[TASK] Al6Fe3Ti2Hf (Imm2): computed band gap = 0.8 eV
[HSE03] TaWInC (P-6m2): computed band gap = 0.0 eV
[r2SCAN meta-GGA] Ca2SrBr6 (P-62m): computed band gap = 4.4 eV
[MGGAC] Ga2AlAs3 (P3m1), at 2 GPa: computed band gap = 2.1 eV
[GW (G0W0 from r2SCAN)] scandium(III) sulfide (Pbcn): computed band gap = 2.7 eV [measured: Sc2S3 (Fddd): band gap 2.78 eV]
[r2SCAN meta-GGA] CuRhZrSc (F-43m): computed band gap = 0.0 eV
[OFR2] Pt3B (P6_322): computed band gap = 0.0 eV
[HISS] scandium arsenate (Pbcn): computed band gap = 6.9 eV
[DFT-LDA] In2Cu2STe3 (C2) (remark: doubtful: the gap is so narrow that the bands may be crossed or inverted): computed band gap = 0.1 eV
[HSE06 hybrid DFT] CsAuSe3 (C2/c), +1.2% shear strain between [001] and [010]: computed band gap = 1.5 eV
[PBE0] HfSiC2 (R3m): computed band gap = 2.8 eV
[HSE06+D3] BFCl2 (Cmcm), at 1.5 gigapascals: computed band gap = 6.8 eV